Simulation summary

Task: estimate the r2SCAN result for monoclinic Li₂Mo₃Ir₁₅ [No. 10].
Answer: theoretical density 18.77 g/cc, E_hull (compound itself excluded from the hull) 36 meV per atom, cohesive energy 6.60 eV/atom and Fermi-level density of states 0.70 per eV per atom

Task: estimate the HSE06 result for orthorhombic CsBi₂CuS₄ [No. 36].
Answer: calculated minimum direct energy gap 1.27 eV

Q: What does r2SCAN give for trigonal Ti₂TaC₃ [No. 164]?
A: The theoretical density is 8.25 g/cc, the cohesive energy is 7.62 eV/atom and the Fermi-level density of states is 0.234 per eV per atom.

Task: estimate the r2SCAN, harmonic result for tetragonal BiPaO₄ [No. 141].
Answer: minimum optical phonon frequency at q = 0 (r2SCAN, imaginary given as negative) 74 cm⁻¹, ω_max(Γ) (r2SCAN, no LO-TO splitting) 633 cm⁻¹, ω_min at cell-doubling q-points (r2SCAN, negative if imaginary) 57 cm⁻¹, r2SCAN most negative phonon frequency (0 if no imaginary modes) 0 cm⁻¹, phonon cutoff frequency from r2SCAN 633 cm⁻¹ and centre of gravity of the r²SCAN vibrational density of states 278 cm⁻¹

As measured, InS (Pnnm) has an electron mass of 0.4 m_e (orthorhombic).
Q: What does r2SCAN give for orthorhombic InS [No. 58]?
A: The effective mass of electrons is 0.39 m₀.

Task: estimate the r2SCAN+rVV10 result for KTiO2F [Pmma].
Answer: volume 12.2 Å3/atom

Q: What does r2SCAN+rVV10 give for monoclinic Sn₃S₂Br₂ [No. 12]?
A: The low-frequency dielectric constant is 38.8.

Q: What does LDA give for trigonal BiPdTe [No. 164]?
A: The volume is 24.4 Å3/atom.

Task: estimate the r2SCAN+rVV10 result for tetragonal Na₂TiNiH₆ [No. 123].
Answer: formation enthalpy -0.18 eV/atom

Q: What does PBEsol give for Sc2Cd6SnC [R-3m]?
A: The magnetization M is 0.00 μ_B/atom.

Task: estimate the an optimally tuned hybrid (PBE-based) result for CsZnAuCl4 [C2].
Answer: optimally tuned short-range exact-exchange fraction 39.9 % and position variance ⟨r²⟩ − ⟨r⟩² of the tuning Wannier function 2.20 Å²

Task: estimate the r2SCAN with independent particles and G0W0's gap, where absorption reaches 1 per μm result for rhombohedral Ba₃Si₂O₄Te₃ [No. 160] (remark: 0.71 eV above the gap).
Answer: photon energy at which the absorption coefficient reaches 1 μm⁻¹ 4.38 eV

Q: What does r2SCAN give for V2CS [P63/mmc] (remark: the magnetic order is undecided)?
A: The site magnetic moment (max.) is 0.40 μB, the μ0M is 0.00 T, the modulus of the electron spin polarization P(EF) is 0.0 % and the energy gain of the FM state over the most stable alternative spin configuration is -1.2 meV per magnetic atom.

Task: estimate the r2SCAN result for cubic Ba₂InNbO₆ [No. 225].
Answer: highest zone-centre vibrational wavenumber excluding the longitudinal-optical (LO) shift 798 cm⁻¹, position of the strongest Raman peak between 120 and 400 cm⁻¹ 383 cm⁻¹, Raman scattering efficiency of the strongest peak in the 120–400 cm⁻¹ range 51.1 10⁻⁹ per cm and steradian, combined scattering efficiency of all Raman peaks from 120 to 400 cm⁻¹ (longitudinal optical phonons omitted) 51.1 10⁻⁹ per cm and steradian and area of the most intense Raman band in the 120–400 cm⁻¹ range as a percentage of the full-spectrum area 29 %

Q: What does r2SCAN+rVV10 give for rhombohedral SrIn₂Se₂ [No. 166]?
A: The effective mass of electrons is 0.51 m₀.

Q: What does r2SCAN give for tetragonal LaTcPO [No. 129]?
A: The volume is 17.8 Å3/atom.

Task: estimate the r2SCAN+rVV10 result for monoclinic CsRbCu₂Se₂ [No. 11].
Answer: formation enthalpy -0.81 eV/atom

Measurements on WO3 (P21/c) find a band gap of 2.7 eV (n-type).
Task: estimate the HSE06 result for trigonal WO₃ [No. 157].
Answer: calculated band-gap energy 3.68 eV

Task: estimate the phonons alone in PBEsol, at 300 K result for LuCoGa5 [P4/mmm].
Answer: electron MFP at 300 K 12.8 nm

Task: estimate the PBEsol result for tetragonal BaSb₄Te₃ [No. 123].
Answer: formation enthalpy -0.23 eV/atom

Measurements on GeS2 (orthorhombic, Fdd2) find a density of 2.94 g/cm³ (287 K).
Q: What does r2SCAN+D4 give for 1T-GeS₂ [No. 164]?
A: The theoretical density is 3.80 g/cc and the E_hull (compound itself excluded from the hull) is 123 meV per atom.

Q: What does r2SCAN+D4 give for orthorhombic Si₂AsH [No. 62]?
A: The electron density-of-states effective mass is 1.71 m₀, the minimum energy separation to the next conduction band for states near the CBM is 0.00 eV, the m*e along the lightest axis is 0.37 m₀, the effective electron mass mn* in the direction of largest mass is 3.25 m₀, the interband spacing to the next-higher band at the electron band edge is 0.14 eV and the DOS effective mass md* for holes is 1.36 m₀.

Task: estimate the r2SCAN result for cubic Li₂IrSi [No. 216].
Answer: electrical resistivity at 300 K 9.0 μΩ-cm

Q: What does r2SCAN+rVV10 give for hexagonal Ta₂Co₃Si [No. 194]?
A: The site magnetic moment (max.) is 0.08 μB, the μ0M is 0.06 T, the modulus of the electron spin polarization P(EF) is 12 % and the energy gain of the FM state over the most stable alternative spin configuration is 0.0 meV per magnetic atom.